{"compound": "slab of Si(111) whose top-layer atoms are each capped with one H", "system": "etch step (*Si)GeH2Cl + HF(g) → *SiH + GeH2ClF(g) (HF breaking the last Ge-Si back bond), periodic slab with a lateral area of 1.15 nm²", "method": "r2SCAN+rVV10", "interatomic distance between the newly bonded Si and H atoms in the product [Å]": 1.50}